Simulation summary

Task: estimate the DD-PBE0 on HSE06 geometries result for Ti on Zr's site in monoclinic ZrO2 (P21/c) (charge +1, spin 1/2, about C1 symmetry, nucleus: Zr with 7 O at 2.04 to 2.26 Å, 2.26 Å from the atom with the most spin) (remark: hardly checked against measurements for such a metal; a lower, rearranged state exists; the isotropic part lacks core polarization).
Answer: ⁹¹Zr anisotropic hyperfine coupling constant b (A∥ = a + 2b) 0.45 MHz

Task: estimate the r2SCAN on HSE06 geometries result for a complex of interstitial O and H in an interstitial position in ordered Hf$_{0.5}$Zr$_{0.5}$O$_{2}$ (Pc, monoclinic) (polar orthorhombic phase, Hf and Zr in alternate (001) planes, charge 0, spin 1/2, about C1 symmetry, nucleus: Zr with 7 O at 2.10 to 2.24 Å, 3.6 Å from the atom with the most spin) (remark: this charge is never the stable one; the isotropic part lacks core polarization; in a test radical the isotropic part was over 25% off the all-electron value).
Answer: ⁹¹Zr anisotropic hyperfine coupling constant b (A∥ = a + 2b) -0.91 MHz